First-principles data

formula  space group  method  remark  result
PaOI3 (100) surface  C2/m  r2SCAN+rVV10  -  surface energy 0.14 J/m2
dysprosium yttrium fluoride (DyYF6)  P321  r2SCAN meta-GGA  4f moments left out  net magnetic moment 0.00 μB/atom